Computed values

When an O atom (bonded to C; O-C 1.14 Å) of intact adsorbed Ni(CO)4 on clean NiSi(010) (Pnma setting, b the shortest axis) (adsorbed at an areal density of 0.89/nm²) is calculated with r2SCAN on r2SCAN+rVV10 geometries (remark: the thin slab distorts; the surface is metastable, as it has a lower form; partly dissociated, with a bond stretched by over 18%; at best metastable, as a reacted form is lower), the O Bader charge (ground state) is -1.11 e.

We ran r2SCAN with HSE06 band edges on Ag_i in ZrHfO4 [P-1, No. 2] (ordered alloy) (remark: a lower state may be missing; the carriers may be the host's own) and found that its ZPL energy for electron capture by the +2 charge state is 3.75 eV, its Franck–Condon relaxation energy on electron trapping by the +2 charge state is 1.30 eV, its avg. phonon energy (e⁻ capture at q = +2) is 55 meV, its classical barrier height Eb for radiationless electron capture at defect charge +2 is 1.15 eV and its FWHM at 300 K of the luminescence from electron capture by a centre of charge +2 is 0.71 eV.

We ran r2SCAN+rVV10//rev-vdW-DF2 on the reaction Cu(C2H4)* → Cu* + C2H4* on Al/Cu-terminated θ-CuAl2(101) (remark: the same calculation in rev-vdW-DF2 missed its lab check) and found that its forward activation barrier from the adsorbed reactant is 0.52 eV.

We ran hybrid DFT (HSE06) on the F_O–Ti_Hf pair in monoclinic HfO2 (3-fold Hf-coordinated O site, mean distance 2.08 Å, total magnetic moment 0 μB for q = +1 and 1 μB for q = 0, metastable configuration for q = 0) (remark: the host also self-traps holes; such barriers missed their lab check, and real ones can be far lower) and found that its classical barrier for hole capture at charge state 0 (configuration-coordinate diagram) is 1.44 eV and its Marcus barrier for hole capture in charge state 0 is 1.17 eV.

When a Si vacancy with added 4 H near the interface of HfO2/SiO2 on Si(001) (3.0 Å into the Si from interface 1, the upper (001) face of Si against SiO2) is calculated with DFT (r2SCAN) (remark: one site in one model; not checked against measurements), the binding energy (positive if bound) relative to 4 separate atoms of interstitial H 6.5 Å into the Si (Fermi level at the CBM of Si) is 8.31 eV.

When an O atom (bonded to 3 Ga; 2.82 Å from the defect) at an O vacancy holding one H (charge -1; as H on metal; the missing O was bonded to 3 Ga; nearest metals Ga at 1.9 Å, Ga at 2.1 Å, Ga at 2.2 Å, Ga at 3.2 Å and Ga at 3.3 Å) in amorphous In-Ga oxide (In:Ga = 1:5) is calculated with LAK on r2SCAN geometries (remark: such values missed their lab check; a learned potential made the glass; metals trap two of the electrons, and in HSE06 such forms are almost never as stable as charge +1), the ¹⁷O quadrupolar coupling constant C_Q is 4.54 MHz.

We ran PBEsol on HSE06 geometries on Fe on Y's site in cubic Y2O3 [Ia-3] (charge -2, spin 3/2, on the Y site with 6 O at a mean 2.28 Å, about C1 symmetry, nucleus: O with 4 Y at 2.23 to 2.29 Å, 3.57 Å from the atom with the most spin) and found that its isotropic ¹⁷O hyperfine constant A_iso is 1.49 MHz, its ¹⁷O anisotropic HFCC A_aniso (A∥ = A_iso + 2A_aniso) is 0.13 MHz, its CQ(¹⁷O) is -0.74 MHz and its Voronoi spin population of the atom is -0.017 electrons.

When the reaction Ge-O-H* + ZrCl4 → Ge-O-ZrCl3* + HCl (next cycle's ligand exchange; following O-H* + GeCl4 → O-GeCl3* + HCl and then O-GeCl3* + H2O → O-GeCl2(OH)* + HCl and then O-GeCl2(OH)* + H2O → O-GeCl(OH)2* + HCl and then O-GeCl(OH)2* + H2O → O-Ge(OH)3* + HCl; the grafted Ge is bonded to one O of the surface) on (101) surface of α-cristobalite SiO2 with 4.9 Q³ silanols per nm² (1.63 nm² surface cell) is calculated with r2SCAN+rVV10, the highest occupied orbital energy E_HOMO of the unreacted slab (vacuum level at zero) is -8.07 eV, the vacuum-referenced LUMO level of the slab prior to the reaction is -1.61 eV and the out-of-plane dipole moment change per cell from the starting surface to the transition state (outward positive) is -0.44 e Å.

When Ni_In in InAs (neutral defect with 3 unpaired electrons, concentration 1 × 10²⁰ cm⁻³) is calculated with PBEsol (partly with r2SCAN force constants) + T-matrix and Boltzmann transport (remark: the same calculation in r2SCAN missed its lab check; leaves out scattering by the defect's spin or reorientation; the change in the bonds probably reaches beyond the atoms calculated; from a small supercell, whose images affect the defect strongly; the host's gap nearly or wholly closes in this functional; sensitive to a small gap between the defect's levels), the average phonon-defect scattering rate at 0.5 THz due to force-constant changes only is 0.24 ns⁻¹, the average phonon-defect scattering rate at 1 THz due to force-constant changes only is 5.7 ns⁻¹, the average phonon-defect scattering rate at 1.5 THz due to force-constant changes only is 51 ns⁻¹ and the average phonon-defect scattering rate at 2 THz due to force-constant changes only is 39 ns⁻¹.

When an O atom (in OH; bonded to H, and to Ga of the surface; accepting an H bond from O) of reacted H2O2 (split into OH (on As) and OH (on Ga)) on bare In0.5Ga0.5As(110) (coverage 0.69 per nm²) is calculated with r2SCAN on r2SCAN+rVV10 geometries (remark: the alloy is an ordered stand-in; other products may be lower), the O Bader charge (ground state) is -1.29 e, the Q_Bader of O (final state, incl. core-hole charge) is -0.83 e and the core-hole-induced increase in the adsorbate's Bader electron count (overestimates CT) is 0.32.

We ran DD-PBE0 on HSE06 geometries on Pd_Si in zinc-blende SiGe [F-43m, No. 216] (an ordered alloy, charge +1, spin 1/2, about C3v symmetry, nucleus: Ge with 3 Si at 2.39 to 2.42 Å and 1 Pd at 2.45 Å, 4.06 Å from the atom with the most spin, mean of 3 alike) (remark: sensitive to the k-mesh) and found that its Voronoi spin population of the atom is 0.035 electrons.

We ran harmonic transition-state theory on r2SCAN+rVV10//rev-vdW-DF2 on the reaction Ru(CH3)(Cp)* → Ru(CH3)* + (Cp)* on Ru(0001) (remark: the same calculation in rev-vdW-DF2 missed its lab check on barriers; an adsorbate's ring lies on the surface, and has nearly left its metal; DFT didn't follow the whole path) and found that its log10(kf/s⁻¹) at 200 °C is 7.6, its log10(kf/s⁻¹) at 300 °C is 8.6 and its log10(kf/s⁻¹) at 400 °C is 9.3.